Calculated properties

Crystal, Space group, System, Method, Remark, Result
Sc2HfN, #71, (001) in-plane biaxial strain of +1.2%, r2SCAN, -, longest N–neighbour distance in the first coordination sphere 2.250 Å; relative change in the (001) interplanar spacing -0.682 %
Mg3Hf3Ir3InGa2, Imm2, -, PET-OMAD-S (machine-learned potential), -, polycrystalline transverse sound velocity 1.821 km/s; Debye temperature derived from elastic moduli 239.7 K
ScNb3Zr2, #189, -, LDA, doubtful: it includes the strain energy of another functional's geometry, ΔH_f 0.26 eV/atom
SiMoO5, C2/c, -, r2SCAN, -, ΔH_f -2.37 eV/atom